ordered Zr₀.₅Ti₀.₅Si (Cmmm, orthorhombic)
functional: GGA-PBEsol
density of states within about 0.2 eV of the Fermi energy: 0.538 states/eV per atom